Simulation summary

PBEsol+DMFT gives Mn2Fe3Pt2Ni (Pmm2) (at 9 GPa) (remark: not the ground state) a maximum long-time d-shell magnetic moment in the paramagnetic phase of 3.537 μ_B and a largest instantaneous d-electron local moment of 3.710 μ_B.